Simulation summary

Ge2C in P42/ncm was studied in r2SCAN, where its ΔHf equals 0.40 eV atom⁻¹.

orthorhombic PtAl₄Ge₅ in Pmma, #51 was studied in r2SCAN, where its ΔHf equals -0.29 eV atom⁻¹.

monoclinic YScTe₃ in C2/c, #15 was studied in r²SCAN+rVV10, where its ΔHf equals -1.55 eV atom⁻¹.

Within r2SCAN, monoclinic SrAu₄S₃ in P2₁/m, #11 is found to have a ΔHf of -0.66 eV atom⁻¹.

orthorhombic Ba₃Ni₂O₅ in Immm, #71 was studied in r²SCAN+U, where its ΔHf equals -2.09 eV atom⁻¹.

monoclinic Al₃C in P2₁/m, #11 was studied in r2SCAN, where its ΔHf equals -0.07 eV atom⁻¹.

Within r²SCAN+rVV10, monoclinic AuSbF₂ in C2, #5 is found to have a ΔHf of -1.64 eV atom⁻¹.

LaMnFeCrN4 in P31 (no spin) was studied in r2SCAN, where its ΔHf equals -0.49 eV atom⁻¹.

orthorhombic copper aluminum disulfide in C222, #21 was studied in r2SCAN, where its ΔHf equals -0.85 eV atom⁻¹.

rhombohedral Li₂HgO₂ in R3̄m, #166 was studied in r2SCAN, where its ΔHf equals -1.43 eV atom⁻¹.

monoclinic TiPd₃Si₃ in Pm, #6 was studied in r2SCAN, where its ΔHf equals -0.55 eV atom⁻¹.

Mg2Cr5C3 in R-3m (no spin) was studied in r2SCAN, where its ΔHf equals 0.19 eV atom⁻¹.

Within r²SCAN+U, triclinic iron phosphate in P1̄, #2 is found to have a ΔHf of -1.96 eV atom⁻¹. Measurements on FePO4 (phase not stated) find a formation enthalpy of -299.6 kcal/mol, or -2.165 eV/atom (298 K).

Gd2Ni2O5 in Pnnm was studied in r²SCAN+U, where its ΔHf equals -2.53 eV atom⁻¹.

Within r2SCAN, rhombohedral CaTiVCoCu in R3̄m, #166 is found to have a ΔHf of -0.09 eV atom⁻¹.

Within r²SCAN+U, orthorhombic TiNb₂O₄ in Amm2, #38 is found to have a ΔHf of -2.71 eV atom⁻¹.